TaNb$_{3}$C$_{3}$ [R3m], Ti substituting for Nb (site 2 of 3), (0001) biaxial strain ε$_{∥}$ = +1.5% (ordered-cell indexing), 1 of 12 sublattice sites by r2SCAN+SOC => D(E) averaged from about 0.4 eV below to about 0.4 eV above E$_{F}$ 0.403 states/eV per atom
WNb(010) [Cmmm], 13.7-Å-thick slab by DFT (PBE) => surface energy γ 2.64 J m-2
beta-GaSe [P6$_{3}$/mmc] by r2SCAN+D3(BJ) => ΔH$_{f}$ -0.69 eV per atom [observed: GaSe (phase not stated): formation enthalpy -38 kcal/mol, or -0.824 eV/atom (298 K)]
CuGaSTe(11$\bar{2}$0) [R3m], 7.9-Å-thick slab by DFT (PBEsol) => valence band maximum below the vacuum level 4.85 eV
CaAlAs [P3m1], neutral Al-site vacancy, 27-atom host supercell by DFT (PBEsol) => D(E) averaged from about 0.4 eV below to about 0.4 eV above E$_{F}$ 0.177 states/eV per atom
corundum-type Ti$_{2}$O$_{3}$(0001), 9.3-Å-thick slab by DFT (PBEsol) => D(E) averaged from about 0.2 eV below to about 0.2 eV above E$_{F}$ 1.004 states/eV per atom
In2AsSb [P-4m2], neutral As vacancy, 32-atom cell, from the pure elements by DFT (PBE) => defect formation energy 2.43 eV
EuY$_{2}$Se$_{4}$ [I$\bar{4}$2d], Ca substituting for Y, 1-in-8 replacement by PET-OMat-S (machine-learned potential) => substitution energy -0.02 eV
MoWSi$_{4}$ [Cmmm] by PET-OMat-S (machine-learned potential) => ΔH$_{f}$ -0.41 eV per atom
Ge$_{5}$STe$_{4}$(010) [Cm], 4.1-Å-thick slab by DFT (PBEsol) => valence band maximum below the vacuum level 4.57 eV
CdHgSe2 [P3m1], (11-20) surface, 4.3 Å film by revPBE => electron affinity (EA) 3.45 eV
NiIn$_{2}$ [Fm$\bar{3}$m], neutral H interstitial defect, 24-atom host supercell by r2SCAN meta-GGA => max. displacement of host atoms 0.092 angstrom
epsilon-Cu$_{3}$Sn(100) [Pmmn], 6.4-Å-thick slab by DFT-LDA => electron work function 4.89 eV
SnBiSbTe$_{4}$ [R3m], 2D slab, 2L by r2SCAN meta-GGA (remark: doubtful) => valence band maximum below the vacuum level 4.81 eV
Bi$_{2}$Sb$_{2}$S$_{3}$Te$_{2}$Se [Cm], 2D slab, 1-layer by PBE+D3(BJ) => electron effective mass 0.17 mₑ
zincblende SiGe, neutral Si antisite on the Ge site, supercell of 32 atoms, under germanium-rich conditions by MACE-MPA-0 (machine-learned potential) => defect formation energy -0.12 eV
Ba2TiTaO6 [P4/mmm], neutral O vacancy (next to 2 Ta), 30-atom cell, from the pure elements by MACE-MPA-0 (machine-learned potential) => defect formation energy 6.73 eV
In$_{5}$PAs$_{3}$Sb [Cm], neutral In-site vacancy (site 4 of 5), 30-atom cell, chemical potentials of the pure elements by DFT (PBE) (remark: doubtful: it includes the strain energy of another functional's geometry) => defect formation energy 2.39 eV
TaNbWC$_{3}$(110) [I4mm], 6.6-Å-thick slab by DFT-LDA => D(E) averaged from about 0.2 eV below to about 0.2 eV above E$_{F}$ 0.481 states/eV per atom
Si$_{3}$C [C2/m], B substituting for C, 12.5% B doping by DFT (PBE) => D(E) averaged from about 0.4 eV below to about 0.4 eV above E$_{F}$ 0.104 states/eV per atom
spinel Co$_{3}$O$_{4}$ by WC => largest local magnetic moment (spin contribution) 2.296 Bohr magnetons [observed: ordered moment 3.25 μB (for Co, 4.2 K, Co2+ site)]
CoPt, (11$\bar{2}$0) slab, approximately 8 Å thick, {110} in cubic notation, with nickel replacing the outermost cobalt by DFT (PBE) => D(E) averaged from about 0.2 eV below to about 0.2 eV above E$_{F}$ 1.368 states/eV per atom, electron spin polarization in an energy window around E$_{F}$ -75.06 %, largest local magnetic moment (spin contribution) 1.993 Bohr magnetons
Ga$_{2}$AlAs$_{3}$ [P3m1], neutral Al-site vacancy, 54-atom cell, chemical potentials of the pure elements by DFT (PBE) => defect formation energy 3.64 eV
Co$_{2}$Cu$_{3}$(001) [Immm], 18.9-Å-thick slab by MACE-MPA-0 (machine-learned potential) => surface energy γ 2.85 J m-2
Ti$_{4}$Nb$_{3}$Al$_{9}$ [P4/mmm], neutral Nb antisite on the Al site (next to 8 Al and 4 Ti), 32-atom host supercell by LAK => D(E) averaged from about 0.4 eV below to about 0.4 eV above E$_{F}$ 0.542 states/eV per atom
TaVN$_{2}$ [Amm2] by SevenNet-0 (machine-learned potential) => Debye characteristic temperature from elastic data 505.1 K
caesium silver indium chloride double perovskite [Fm-3m, cubic] by HSE06@PBE => computed largest spacing between adjacent energy levels near the Fermi level 2.260 eV, computed energy gap between occupied and unoccupied states 2.260 eV
Pt$_{6}$TaGeSi [P$\bar{6}$] by DFT (PBEsol) (remark: doubtful: the cell and its end members may not have kept one structure) => excess enthalpy over a mechanical mixture of P$\bar{6}$ Pt$_{6}$Ge$_{2}$Si and P$\bar{6}$ Pt$_{6}$Ta$_{2}$Si 49.03 meV atom⁻¹
KNaTe(001) [Pnma], 4.6-Å-thick slab by HSE06@PBE => computed E$_{g}$ (direct) 2.485 eV
beta-GaS, neutral Li interstitial defect, 32-atom host supercell by PBE+D3(BJ) => max. displacement of host atoms 0.084 angstrom
Hf3ZrN4 [P4/mmm], neutral Zr vacancy, 32-atom cell by DFT (PBEsol) => D(E) averaged from about 0.4 eV below to about 0.4 eV above E$_{F}$ 0.260 states/eV per atom
HfZrN$_{2}$ [P4/mmm] by DFT (PBEsol) => bulk modulus B 281 GPa